m-hafnium oxide, C-Cu pair (C_O–Cu_i), charge 0, spin 1/2, on the O site with 4 Hf at a mean 2.20 Å, about C1 symmetry, nucleus: Hf with 6 O at 2.04 to 2.31 Å and 1 C at 2.21 Å, 2.21 Å from the atom with the most spin / hybrid DFT (HSE06) / spin density integrated over the atom's Voronoi cell: 0.009 electrons / d-orbital spin population in the atom's PAW sphere: 0.002 electrons